DFT results

PBEsol+SOC gives Co4Rh (I4/m) (at 4 GPa) an average DOS within approximately ±0.2 eV of the Fermi level of 1.370 states/eV per atom, a maximum spin magnetic moment on a single atom of 1.667 Bohr magnetons and a max. abs. orbital moment on a single atom of 0.072 Bohr magnetons.

WC gives NbFeGa5 (#123) (lattice fixed to that of ZrFeGa5) an average DOS within approximately ±0.2 eV of the Fermi level of 0.525 states/eV per atom.

MN15-L predicts that Sc2InN (#166) has an average DOS within approximately ±0.2 eV of the Fermi level of 0.476 states/eV per atom and a mean Fermi velocity ⟨vF⟩ of 4.943 10⁵ m/s.

r2SCAN+SOC predicts that Hf3InC (#63) has an average DOS within approximately ±0.2 eV of the Fermi level of 0.497 states/eV per atom.

HISS gives CoCuIn (#107) (at 4 GPa) an average DOS within approximately ±0.2 eV of the Fermi level of 0.229 states/eV per atom and a mean Fermi velocity ⟨vF⟩ of 9.726 10⁵ m/s.

DFT-PBEsol predicts that In2Au4SbAs (I4/mmm) (remark: doubtful) has an average DOS within approximately ±0.2 eV of the Fermi level of 0.446 states/eV per atom.

DFT-PBEsol gives Ag2CuSn (P4/mmm) an average DOS within approximately ±0.2 eV of the Fermi level of 0.294 states/eV per atom, a mean Fermi velocity ⟨vF⟩ of 11.17 10⁵ m/s, a G_VRH of 29.13 GPa, an E_Hill of 80.24 GPa, a single-crystal elastic constant C11 of 136.5 GPa and a single-crystal elastic constant C12 of 105.2 GPa.

DFT-PBEsol gives TaRu2 (#181) an average DOS within approximately ±0.2 eV of the Fermi level of 1.180 states/eV per atom.

r2SCAN+SOC predicts that CrSn2 (#180) (-1.5% biaxial strain parallel to (0001)) has an average DOS within approximately ±0.2 eV of the Fermi level of 0.578 states/eV per atom, a maximum spin magnetic moment on a single atom of 3.364 Bohr magnetons and a max. abs. orbital moment on a single atom of 0.017 Bohr magnetons.

OFR2 gives Ti3RuZn2 (#123) (uniaxial [001] strain of +3%, laterally clamped) an average DOS within approximately ±0.2 eV of the Fermi level of 0.489 states/eV per atom.

DFT-PBEsol predicts that TaPd7 (#139) has an average DOS within approximately ±0.2 eV of the Fermi level of 0.473 states/eV per atom.

r2SCAN+rVV10 gives TaRu (#63) an average DOS within approximately ±0.2 eV of the Fermi level of 0.601 states/eV per atom and a mean Fermi velocity ⟨vF⟩ of 4.254 10⁵ m/s.

AM05 predicts that InBiS2 (#166) has an average DOS within approximately ±0.2 eV of the Fermi level of 0.139 states/eV per atom.

DFT-PBEsol predicts that NiCu9 (#8) (-2% uniaxial deformation along [001]) has an average DOS within approximately ±0.2 eV of the Fermi level of 0.377 states/eV per atom, an energy difference ΔE with respect to the unstrained lattice of 1.936 meV atom⁻¹ and a longitudinal stress in uniaxial tension (+) or compression (−) of -2.603 GPa.

DFT (LDA) gives InAlSe2 (#123) (lattice fixed to that of InSbSe2) an average DOS within approximately ±0.2 eV of the Fermi level of 0.534 states/eV per atom and a mean Fermi velocity ⟨vF⟩ of 7.158 10⁵ m/s.

DFT-r2SCAN gives CoPtNi6 (#187) an average DOS within approximately ±0.2 eV of the Fermi level of 1.423 states/eV per atom, a spin polarization near EF of -79.04 %, a G_VRH of 56.82 GPa, an E_Hill of 156.9 GPa, a single-crystal elastic constant C11 of 296.3 GPa and a single-crystal elastic constant C12 of 218.1 GPa.

DFT-PBEsol gives YCuO3 (#167) (+1.6% biaxial strain parallel to (0001)) an average DOS within approximately ±0.2 eV of the Fermi level of 0.262 states/eV per atom, an energy difference ΔE with respect to the unstrained lattice of 5.183 meV atom⁻¹ and an average in-plane stress (tensile positive) of 5.295 GPa.

DFT-PBEsol predicts that Fe7Mn3 (#156) ([0001]–[11-20] shear strain: +4.5%) has an average DOS within approximately ±0.2 eV of the Fermi level of 1.238 states/eV per atom, an energy difference ΔE with respect to the unstrained lattice of 11.11 meV atom⁻¹ and a tangential stress of 7.876 GPa.

DFT-r2SCAN predicts that austenite (iron) (uniaxial [110] strain of -1.5%, laterally clamped) has an average DOS within approximately ±0.2 eV of the Fermi level of 0.826 states/eV per atom, a mean Fermi velocity ⟨vF⟩ of 4.269 10⁵ m/s, a spin polarization near EF of -68.76 %, a maximum spin magnetic moment on a single atom of 2.841 Bohr magnetons, an energy difference ΔE with respect to the unstrained lattice of 1.767 meV atom⁻¹ and a longitudinal stress in uniaxial tension (+) or compression (−) of -2.839 GPa. As measured, unstrained Fe (γ, Fm-3m) has an ordered moment of 0.7 μB (for Fe, neutron diffraction).

r2SCAN+SOC gives AuCu4Mg3Zn (#42) an average DOS within approximately ±0.2 eV of the Fermi level of 0.283 states/eV per atom.

MS2 predicts that ZrTa3C4 (Pm-3m) has an average DOS within approximately ±0.2 eV of the Fermi level of 0.279 states/eV per atom.

WC predicts that Pd8Cu (#139) has an average DOS within approximately ±0.2 eV of the Fermi level of 1.598 states/eV per atom.

v2-sregTM predicts that Ti2Sn (#194) ([1-100]–[0001] shear strain: +1.2%) (remark: doubtful: the average over energy may be far from the value at the Fermi level itself, and can even change the other way) has an average DOS within approximately ±0.2 eV of the Fermi level of 0.558 states/eV per atom.

DFT-r2SCAN predicts that ZrTiVN3 (#156) (+2.4% biaxial strain parallel to (0001)) has an average DOS within approximately ±0.2 eV of the Fermi level of 0.532 states/eV per atom, an energy difference ΔE with respect to the unstrained lattice of 15.41 meV atom⁻¹ and an average in-plane stress (tensile positive) of 9.709 GPa.

r2SCAN+rVV10 gives Ru3PtNiAl5 (#99) an average DOS within approximately ±0.2 eV of the Fermi level of 0.380 states/eV per atom.

DFT-r2SCAN predicts that Ni2AgSn (#216) has an average DOS within approximately ±0.2 eV of the Fermi level of 0.580 states/eV per atom and a mean Fermi velocity ⟨vF⟩ of 6.120 10⁵ m/s.

DFT-PBEsol predicts that CeNi (#63) (uniaxial [010] strain of +1%, laterally clamped) has an average DOS within approximately ±0.2 eV of the Fermi level of 2.231 states/eV per atom, a mean Fermi velocity ⟨vF⟩ of 1.596 10⁵ m/s, an energy difference ΔE with respect to the unstrained lattice of 0.358 meV atom⁻¹ and a longitudinal stress in uniaxial tension (+) or compression (−) of 0.867 GPa.

DFT-HSE06 gives Sn2Hg2SeTe3 (#166) (lattice fixed to that of Pb2Hg2SeTe3) an average DOS within approximately ±0.2 eV of the Fermi level of 0.266 states/eV per atom.

DFT-r2SCAN gives SnCd2S2Se (#107) (+1.5% biaxial strain parallel to (110)) an average DOS within approximately ±0.2 eV of the Fermi level of 0.124 states/eV per atom, an energy difference ΔE with respect to the unstrained lattice of 3.628 meV atom⁻¹ and an average in-plane stress (tensile positive) of 1.770 GPa.

DFT-r2SCAN predicts that cobalt (Co) (#223) has an average DOS within approximately ±0.2 eV of the Fermi level of 1.087 states/eV per atom, a spin polarization near EF of -76.67 % and a maximum spin magnetic moment on a single atom of 1.928 Bohr magnetons. In the lab, Co (phase not stated) shows an ordered moment of 1.71 μB (for Co, spin moment, 3d plus 4s, neutron diffraction).

AM05 predicts that Y4SnSbS2 (P2/m) (-2.4% biaxial strain in the (010) plane, other dimensions held) has an average DOS within approximately ±0.2 eV of the Fermi level of 0.336 states/eV per atom.

WC predicts that fluorite-type platinum dialuminide (#225) (+2% uniaxial deformation along [111]) has an average DOS within approximately ±0.2 eV of the Fermi level of 0.394 states/eV per atom and a mean Fermi velocity ⟨vF⟩ of 9.899 10⁵ m/s.